[PBEsol on r²SCAN geometries] initially bare Si(100), with buckled dimers (p(2×2)), after adding 10.2 Cl per nm², one impact of a neutral 15 eV Ar atom, incident along the normal, aimed at a point 0.1 Å from the highest atom, which is Cl, on a line that passes 0.10 Å from Cl 1.0 Å above the top and 1.68 Å from Si at the top, slab at 0 K, at the moment of the greatest force on the projectile (remark: not checked against measurements; one trajectory, not a mean): potential energy with respect to the substrate at rest and the projectile at infinite separation = 6.83 eV